First-principles data

According to r²SCAN+rVV10, PbSr3S4 [Pm-3m, #221] has a shear modulus of 34 GPa and a Young's modulus of 84 GPa.

According to r²SCAN, Ti3CaN4 [R-3m, #166] has a contrast of the reflectance between polarisations at 555 nm of 0 points.

At the r²SCAN level, InPtLi2 [P4/nmm, #129] shows a density of 8.30 g/cm³, an energy above competing phases of 69 meV/atom, a cohesive energy of 3.37 eV/atom and a states at Fermi level of 0.31 per eV per atom.

At the Boltzmann equation in r²SCAN level, BeRuGe [I4mm, #107] (temperature: 300) shows a mean width of the phonons, as a share of their frequency, at 300 K by the Boltzmann equation in r2SCAN of 0.61 % and a share of the lattice thermal conductivity that is tunnelling between modes at 300 K by the Boltzmann equation in r2SCAN of 0.24 %.

According to rev-vdW-DF2, AsS2 [P-3m1, #164] has a density of 3.80 g/cm³, an energy above competing phases of 124 meV/atom and a states at Fermi level of 0.47 per eV per atom.

According to r²SCAN+rVV10, Bi2MnCa [P4/nmm, #129] has a formation energy of -0.52 eV/atom.

At the DD-r²SCANH with spin-orbit coupling level, SnTiO3 [R3m, #160] shows an excess of the least direct gap over the band gap by DD-r2SCANH of 0.19 eV.

At the r²SCAN+rVV10, from the optical spectrum level, MgLa3O [Pm-3m, #221] shows a plasma energy of the free electrons of 4.47 eV.

According to HSE, SmLuO4 [Cm, #8] (remark: 4f levels left out) has a theoretical least direct gap of 5.86 eV.

At the r²SCAN level, LaOSe [Cmce, #64] shows a volume of 21.0 Å³/atom.

At the r²SCAN+rVV10 level, ordered HgAs0.5P1.5 [Pc, #7] shows a shear modulus of 29 GPa and a Young's modulus of 75 GPa.

According to GGA-PBEsol, AlCr4B4 [Immm, #71] has a bulk modulus of 271 GPa.